When TaNb3CN3 (P3m1) is calculated with LDA (remark: doubtful: it includes the strain energy of another functional's geometry), the ΔHf is -0.97 eV atom⁻¹.
We ran HISS on CsRbSn2O3 (R-3m) (ε_biax = -2.4% in the (10-10) plane) (remark: without LO-TO splitting) and found that its highest optical phonon frequency at Γ is 743 cm^-1.